DFT results

tetragonal CoNi2Si6 [I4/mmm, #139] by MS2 (remark: doubtful: it includes the strain energy of another functional's geometry) => energy of formation -0.27 eV/atom
rhombohedral Mn4GaSn3 [R3, #146] by DFT-PBEsol => energy of formation 0.10 eV/atom
Sb4AlP5 [I-4m2] by DFT-PBEsol => energy of formation 0.24 eV/atom
Ti7Ni6 [R-3m] by optPBE-vdW => energy of formation -0.37 eV/atom
tetragonal Rh4AuMg3 [P4/mmm, #123] by BEEF-vdW => energy of formation -0.31 eV/atom
tetragonal ordered MgZnHf0.5Ti0.5Ir [P-4m2, #115] by SOGGA => energy of formation -0.43 eV/atom
tetragonal Sm2Ir3PdSi4 [P-4m2, #115] by DFT-PBEsol => energy of formation -0.95 eV/atom
triclinic Zr4Pt2NiPd [P1, #1], P1-ordered, unlike-pair fraction 67% by BEEF-vdW (remark: doubtful: it includes the strain energy of another functional's geometry) => energy of formation -0.78 eV/atom
Nb6Zn7 [R-3m] by DFT-HSE06 => energy of formation -0.16 eV/atom
monoclinic ordered Ga0.4Al0.6As [Cm, #8] by DFT-PBEsol => energy of formation -0.38 eV/atom
tetragonal CrCu3 [I4/mmm, #139] by mBEEF (remark: not the ground state; doubtful: it includes the strain energy of another functional's geometry) => energy of formation 0.13 eV/atom
monoclinic PtCu5 [P2/m, #10] by optB86b-vdW (remark: doubtful: it includes the strain energy of another functional's geometry) => energy of formation -0.06 eV/atom